Computed values

Compound, Symmetry, Case, Functional, Result
AgBi₂K₅, R-3m, -, r²SCAN+rVV10, high-frequency edge of the phonon DOS 175 cm⁻¹; highest zone-center longitudinal optical phonon frequency 175 cm⁻¹; phonon band centre 82 cm⁻¹; TD derived from the average phonon frequency 158 K; largest frequency gap in the phonon band structure 28 cm⁻¹; vibrational energy at 0 K 15.3 meV per atom
MnO₆Si₂Zn, C2/c, -, r²SCAN+U, one-dimensional rms displacement of Zn atoms at 298 K 0.086 Å; one-dimensional rms displacement of Mn atoms at 298 K 0.084 Å; one-dimensional rms displacement of Si atoms at 298 K 0.067 Å; one-dimensional rms displacement of O atoms at 298 K 0.088 Å
InO₁₄P₄Sb, Pna2₁, -, HSE06, ε_inf 2.68; optical index n 1.64; optical anisotropy Δn 0.008; reflectance R (hν < Eg) 0.058; electronic dipole polarizability 22.0 Å³ per formula unit
Gd₃Lu₅O₁₂, P1, -, r²SCAN and HSE06, maximum longitudinal piezoelectric coefficient e33* 0.10 C/m²; maximum d33 over all directions 0.5 pC/N; largest shear component of the piezoelectric strain tensor 0.8 pC/N; magnitude of the hydrostatic piezoelectric strain constant 0.3 pC/N; largest longitudinal piezoelectric voltage constant 4.2 mV m/N; (k_t²)_max 0.0 %
Ca₃FeO₆Rh, R-3c, evaluated at temperature T = 600 K, r²SCAN+U, "a-axis lattice thermal conductivity 2.0 W/(m·K); κL,b 2.0 W/(m·K); lattice thermal conductivity along [001] 3.6 W/(m·K)"
CaIn₂P₂, P6₃/mmc, -, r2SCAN, hole effective mass in the Fröhlich model 0.29 m_e; Frohlich mass (electron) 0.28 m_e
IrO₈RhSr₂, P-1, -, r2SCAN, phonon band centre 345 cm⁻¹; TD derived from the average phonon frequency 663 K; largest frequency gap in the phonon band structure 51 cm⁻¹; vibrational energy at 0 K 64.2 meV per atom; heat capacity per unit mass at constant volume and 298 K 0.386 J/(g K)
Al₄BaBi₂O₁₂, I4/m, evaluated at temperature T = 300 K, r2SCAN, "a-axis lattice thermal conductivity 5.0 W/(m·K); κL,b 5.0 W/(m·K); lattice thermal conductivity along [001] 6.0 W/(m·K)"